We ran B3LYP on Ti3SnO8 in Pm, monoclinic and found that its calculated least direct gap is 4.35 eV, its calculated band gap with spin-orbit coupling is 4.35 eV, its density is 4.40 g/cm³ and its energy above competing phases is 104 meV/atom.
We ran anisotropic Eliashberg theory in r2SCAN on Fe5AlSi4 in P4/mmm and found that its superconducting temperature by anisotropic Eliashberg theory in r2SCAN, with any correction for spin-orbit coupling is 0.0 K.